Ru(0001) surface covered by disordered RuO2 with 3.8 OH/nm² (Ru native-oxide model), bis(ethylcyclopentadienyl)ruthenium adsorbed on a full inhibitor layer of acetylacetone (enol) (bound by Hacac + OH* → C5H7O2* + H2O; 2.5 per nm²), 1.57 nm² supercell by transition-state theory on r2SCAN+rVV10 (remark: not checked against measurements; one patch of a glass that a learned potential made; with estimated vibrations) -> activation energy for molecular desorption from the Arrhenius equation at 250 °C 1.25 eV, log10(A_des / s⁻¹) for molecular desorption at 250 °C 18.2, common logarithm of k_des in s⁻¹ for the molecularly adsorbed species leaving intact at 150 °C 3.3, common logarithm of k_des in s⁻¹ for the molecularly adsorbed species leaving intact at 250 °C 6.2, common logarithm of k_des in s⁻¹ for the molecularly adsorbed species leaving intact at 350 °C 8.1
amorphous HfO2 with 6.7 OH per nm², methoxo(methyl)bis(methylcyclopentadienyl)hafnium adsorbed on a full inhibitor layer of ethanol (bound by EtOH + OH* → C2H5O* + H2O; 5.9 per nm²), less one molecule per cell,, 1.19 nm² cell by transition-state theory on optB88-vdW//r2SCAN+rVV10 (remark: not checked against measurements; one patch of a glass that a learned potential made; with estimated vibrations) -> activation energy for molecular desorption from the Arrhenius equation at 250 °C 1.12 eV, common logarithm of k_des in s⁻¹ for the molecularly adsorbed species leaving intact at 150 °C 5.4, common logarithm of k_des in s⁻¹ for the molecularly adsorbed species leaving intact at 250 °C 8.0, common logarithm of k_des in s⁻¹ for the molecularly adsorbed species leaving intact at 350 °C 9.7
(0001)-oriented 4H-SiC whose topmost Si atoms each carry one OH, (1-ethyl-1,4-cyclohexadiene)(ethylbenzene)ruthenium adsorbed, 0.98 nm² supercell by transition-state theory on r2SCAN+rVV10 (remark: not checked against measurements; crowded by its periodic images; on the hexagonally stacked one of this polytype's two terraces) -> activation energy for molecular desorption from the Arrhenius equation at 250 °C 0.79 eV, log10(A_des / s⁻¹) for molecular desorption at 250 °C 18.1, common logarithm of k_des in s⁻¹ for the molecularly adsorbed species leaving intact at 150 °C 8.7, common logarithm of k_des in s⁻¹ for the molecularly adsorbed species leaving intact at 250 °C 10.5, common logarithm of k_des in s⁻¹ for the molecularly adsorbed species leaving intact at 350 °C 11.7, common logarithm of k_des in s⁻¹ for the molecularly adsorbed species leaving intact at 450 °C 12.5
bare W(110) slab, tetrakis(tert-butoxo)hafnium adsorbed on a full inhibitor layer of butanethiol (bound by BuSH → C4H9S* + ½ H2; 6.1 per nm²), less one molecule per cell,, 1.48 nm² supercell by transition-state theory on r2SCAN+rVV10 (remark: not checked against measurements; the reference layer relaxed to a lower form; with estimated vibrations) -> activation energy for molecular desorption from the Arrhenius equation at 250 °C 0.82 eV, log10(A_des / s⁻¹) for molecular desorption at 250 °C 20.8, common logarithm of k_des in s⁻¹ for the molecularly adsorbed species leaving intact at 150 °C 11.0, common logarithm of k_des in s⁻¹ for the molecularly adsorbed species leaving intact at 250 °C 12.9
amorphous Si3N4 surface with 4.3 NH2 nm⁻² and 4.3 NH nm⁻², bis(N,N'-diisopropylacetamidinato)manganese adsorbed, 2.33 nm² supercell by transition-state theory on ωB97M-V//r2SCAN+rVV10 (remark: not checked against measurements; one patch of a glass that a learned potential made; the adsorbed molecule has a nearly broken bond; the slab has a lower form) -> activation energy for molecular desorption from the Arrhenius equation at 250 °C 1.50 eV, common logarithm of k_des in s⁻¹ for the molecularly adsorbed species leaving intact at 150 °C 3.8, common logarithm of k_des in s⁻¹ for the molecularly adsorbed species leaving intact at 250 °C 7.2, common logarithm of k_des in s⁻¹ for the molecularly adsorbed species leaving intact at 350 °C 9.5, common logarithm of k_des in s⁻¹ for the molecularly adsorbed species leaving intact at 450 °C 11.1
clean TiN (100) facet, dicarbonyl(methylcyclopentadienyl)(nitrosyl)molybdenum adsorbed on a full inhibitor layer of aniline (bound by aniline → C6H6N* + ½ H2; 4.5 per nm²), less one molecule per cell,, 1.78 nm² supercell by transition-state theory on r2SCAN+rVV10 (remark: not checked against measurements; its electronic state is in doubt; with estimated vibrations) -> activation energy for molecular desorption from the Arrhenius equation at 250 °C 0.62 eV, log10(A_des / s⁻¹) for molecular desorption at 250 °C 17.9, common logarithm of k_des in s⁻¹ for the molecularly adsorbed species leaving intact at 150 °C 10.4, common logarithm of k_des in s⁻¹ for the molecularly adsorbed species leaving intact at 250 °C 11.9, common logarithm of k_des in s⁻¹ for the molecularly adsorbed species leaving intact at 350 °C 12.8
Cu2O(100) with 5.6 bridging OH per 100 Å² (model for the native oxide on copper), HfCl4 adsorbed on a full inhibitor layer of acetylacetone (enol) (bound by Hacac + OH* → C5H7O2* + H2O; 2.8 per nm²), less one molecule per cell,, 1.43 nm² supercell by transition-state theory on rev-vdW-DF2//r2SCAN+rVV10 (remark: not checked against measurements; with estimated vibrations) -> activation energy for molecular desorption from the Arrhenius equation at 250 °C 1.57 eV, common logarithm of k_des in s⁻¹ for the molecularly adsorbed species leaving intact at 150 °C -1.5, common logarithm of k_des in s⁻¹ for the molecularly adsorbed species leaving intact at 250 °C 2.0, common logarithm of k_des in s⁻¹ for the molecularly adsorbed species leaving intact at 350 °C 4.5
methyl-functionalized amorphous SiO2 (model of SiOCH) with 2.8 Si-CH3/nm² and 1.4 OH/nm², triisobutylaluminium adsorbed on a full inhibitor layer of (dimethylamino)trimethylsilane (bound by SiMe3(NMe2) + H* → SiC3H9* + C2H7N; 0.7 per nm²), 1.45 nm² supercell by transition-state theory on optB88-vdW//r2SCAN+rVV10 (remark: not checked against measurements; one patch of a glass that a learned potential made; the slab may have a lower form; with estimated vibrations) -> activation energy for molecular desorption from the Arrhenius equation at 250 °C 1.10 eV, common logarithm of k_des in s⁻¹ for the molecularly adsorbed species leaving intact at 150 °C 6.3, common logarithm of k_des in s⁻¹ for the molecularly adsorbed species leaving intact at 250 °C 8.9, common logarithm of k_des in s⁻¹ for the molecularly adsorbed species leaving intact at 350 °C 10.6